Computed values

When B27 FeB (biaxially strained by +1% in the (001) plane) is calculated with MACE-MPA-0 (machine-learned potential), the energy relative to the unstrained structure is 2.229 meV/atom and the average in-plane stress (tensile positive) is 4.462 GPa.
We ran PET-OMAD-S (machine-learned potential) on Ba2SnTiO6 (space group P4/mmm) (biaxially strained by -1.6% in the (001) plane) and found that its energy relative to the unstrained structure is 7.111 meV/atom and its average in-plane stress (tensile positive) is -5.528 GPa.
We ran DFT-PBEsol on Ge2Sb2Se5 (space group Cm) (biaxially strained by +0.8% in the (010) plane) and found that its energy relative to the unstrained structure is 0.864 meV/atom and its average in-plane stress (tensile positive) is 0.716 GPa.
When BiSbSe3 (space group R3m) (-1% [11-20] uniaxial strain) is calculated with PBE+D3(BJ), the energy relative to the unstrained structure is 0.557 meV/atom and the axial stress under uniaxial loading (tensile positive) is -0.647 GPa.
We ran DFT-PBEsol on wurtzite SiGe (space group P63mc) (biaxially strained by +2.4% in the (11-20) plane) and found that its energy relative to the unstrained structure is 14.09 meV/atom and its average in-plane stress (tensile positive) is 4.259 GPa.
When PbZrO3 (space group Amm2) (biaxially strained by +1% in the (001) plane) is calculated with DFT-PBEsol, the energy relative to the unstrained structure is 2.250 meV/atom and the average in-plane stress (tensile positive) is 2.548 GPa.
When WSSe (space group P-3m1) (biaxially strained by +3% in the (0001) plane) is calculated with PBE+D3(BJ), the energy relative to the unstrained structure is 25.77 meV/atom and the average in-plane stress (tensile positive) is 7.130 GPa.
When GeSi5N8 (space group Pm) (-1.5% [001] uniaxial strain) is calculated with PET-MAD-S 1.6 (machine-learned potential), the energy relative to the unstrained structure is 2.171 meV/atom and the axial stress under uniaxial loading (tensile positive) is -4.325 GPa.
When orthorhombic KNbO3 (+0.75% shear deformation between [100] and [010]) is calculated with DFT-PBEsol, the energy relative to the unstrained structure is 0.206 meV/atom and the shearing stress (τ) is 0.683 GPa.
When Nb6BiSb (space group Pm-3) (-1.5% biaxial strain parallel to (001), zero out-of-plane strain) is calculated with PET-OMAD-S (machine-learned potential), the energy relative to the unstrained structure is 10.54 meV/atom and the average in-plane stress (tensile positive) is -6.357 GPa.
We ran DFT-PBEsol on Zr3N2O3 (space group Cmc21) (biaxially strained by +1.5% in the (001) plane) and found that its energy relative to the unstrained structure is 7.044 meV/atom and its average in-plane stress (tensile positive) is 5.317 GPa.
When Ga3Al4PAs6 (space group Cm) (+2% biaxial strain parallel to (100), zero out-of-plane strain) is calculated with DFT-PBE, the energy relative to the unstrained structure is 8.935 meV/atom and the average in-plane stress (tensile positive) is 3.027 GPa.
We ran CHGNet 0.3.0 (machine-learned potential) on LiMg (space group P-6m2) (biaxially strained by -1.5% in the (10-10) plane) and found that its energy relative to the unstrained structure is 1.219 meV/atom and its average in-plane stress (tensile positive) is -0.661 GPa.
We ran PET-MAD-S 1.6+D3(BJ) (machine-learned potential) on H3TeCCl3 (space group P21/c) (+1% [010] uniaxial strain) and found that its energy relative to the unstrained structure is 0.057 meV/atom and its axial stress under uniaxial loading (tensile positive) is 0.075 GPa.
We ran PET-OMat-S (machine-learned potential) on a two-dimensional crystal of MoSe2 (-1.2% in-plane uniaxial strain perpendicular to the shortest lattice vector) and found that its energy relative to the unstrained structure is 1.472 meV/atom and its uniaxial stress (tension positive) is -1.181 N/m.
We ran DFT-r2SCAN on Zn3InAlO6 (space group R3m) (+1% uniaxial strain along [0001]) and found that its energy relative to the unstrained structure is 0.681 meV/atom and its axial stress under uniaxial loading (tensile positive) is 2.008 GPa.